Calculated properties

Si, Os at an interstitial site, charge 0, spin 1, about Td symmetry, nucleus: Si with 4 Si at 2.35 to 2.36 Å, 5.95 Å from the atom with the most spin, mean of 12 alike
functional: PBEsol on HSE06 geometries
local spin population from Voronoi analysis: 0.010 electrons